Calculated properties

| Compound | Symmetry | Case | measured | Theory | Remark | Result |
|---|---|---|---|---|---|---|
| TiCr5 | C2/m | - | - | GGA-PBEsol | - | cell volume per atom 12 Å³/atom |
| monoclinic K<sub>2</sub>CdBr<sub>4</sub> | C2/m | - | - | LDA | doubtful: it relaxed to a cell whose proportions differ from the given one's by over 8% | K<sub>0</sub> 25 GPa |
| β-cristobalite SiO2 | I-42d | +2% uniaxial strain along [110] | - | r2SCAN+rVV10 | - | ΔE vs. the undeformed cell 0.283 meV/atom; σ<sub>uniaxial</sub> (tensile > 0) 0.990 GPa |
| herzenbergite (tin monosulfide) | - | +2% uniaxial strain along [001], other dimensions held | unstrained SnS (orthorhombic, Pnma): smallest direct gap = 1.3 eV | HSE06 | - | theoretical lowest direct bandgap 1.831 eV |
| Na2SrMgBi2 | P-4m2 | - | - | MACE-MPA-0 (machine-learned potential) | - | c<sub>44</sub> 8.45 GPa; Voigt-Reuss-Hill Poisson ratio ν<sub>VRH</sub> 0.298; polycrystalline longitudinal sound velocity 2.674 km/s; shear sound speed (polycrystalline) 1.435 km/s; θ<sub>D</sub>^el 146.7 K |
| stannite copper cadmium tin sulfide | I-42m | - | band gap = 1.29 eV (stannite, direct) | HSE06 | - | theoretical band gap 1.2 eV |
| orthorhombic K<sub>4</sub>Br<sub>2</sub>IClF<sub>4</sub> | Amm2 | - | - | SevenNet-l3i5 (machine-learned potential) | - | K<sub>0</sub> 15 GPa |
| tetragonal ZnAl<sub>4</sub>Si | I4<sub>1</sub>/amd | - | - | BLYP | - | density of electronic states g(E) within roughly 0.4 eV on either side of the Fermi level 0.378 states/eV per atom |
| triclinic MgGa<sub>2</sub>SeS<sub>2</sub>Te | P1 | - | - | SevenNet-0 (machine-learned potential) | - | cell volume per atom 26 Å³/atom |
| rhombohedral Ba<sub>3</sub>Sb<sub>2</sub>S<sub>4</sub>Te<sub>2</sub> | R-3m | - | - | rVV10 | without LO-TO splitting | highest phonon wavenumber at q = 0 (without LO–TO splitting) 247 cm^-1 |
| orthorhombic GaAlAsSb | Pmm2 | - | - | r²SCAN | - | unit-cell edge length a 4.184 angstrom; cell parameter along the b axis 4.189 angstrom; unit-cell parameter c 5.922 angstrom; crystal density 4.693 g cm⁻³; mean nearest-neighbor separation 2.530 angstrom |
| tetragonal barium peroxide | - | - | - | r²SCAN | - | theoretical lowest direct bandgap 2.742 eV |